Computed values

Q: What does LDA on r2SCAN+rVV10 geometries give for a vacuum-separated HfO2 (100) slab containing 6 cation planes and constructed from the non-centrosymmetric orthorhombic structure (space group Pca2_1) (2 La_Hf (top cation layer) + 1 V_O per 1×2 cell, cell area 51 Å², clean slab, polar axis ∥ [001]) (remark: not checked against measurements; the doped film is only metastable)?
A: The solution energy E_sol of La from hexagonal La2O3, with release of monoclinic HfO2 is -0.650 eV per La and the change in vacuum-level offset upon doping (face nearer the dopants minus far face) is -2.03 eV.